First-principles data

1. PbO (space group Cmce): r2SCAN+rVV10 electron effective mass along a 0.26 m_e, conduction-band effective mass along b 0.27 m_e, electron effective mass me* along the c direction 0.47 m_e
2. CsCo(SeO₄)₂ (space group P1̄): HSE06 maximum absolute local magnetic moment on Co (atomic-sphere integration) 3.15 μB, maximum absolute local magnetic moment on O (atomic-sphere integration) 0.10 μB
3. barium calcium tungsten nitride (Ba₂CaWN₄) (space group Fddd): r2SCAN CBM effective mass 1.10 m_e
4. Mg-Zn-Sn compound MgZnSn (space group F4̄3m): r2SCAN cell volume per atom 22 Å3/atom
5. lithium zirconium tungsten nitride (Li₂ZrWN₄) (space group Pmn2₁): r2SCAN computed minimum direct energy gap 2.76 eV, computed electronic band gap Eg with SOC included 2.45 eV
6. Sr2AgGa3Sn4 (space group P-4m2): r2SCAN reflectivity at 450 nm 59 %, reflectivity at 550 nm 62 %, reflectivity at 633 nm 59 %, reflectivity at 650 nm 58 %
7. Y-Nb-Fe compound YNb₃Fe₈ (space group P3m1): r2SCAN + SOC orbital magnetic moment of yttrium with spins along c -0.004 μB, local orbital moment on Y for spin quantisation along the a axis -0.003 μB
8. strontium gold indium silicide (Sr₂Au₄InSi₃) (space group P4̄m2): r2SCAN cell volume per atom 21 Å3/atom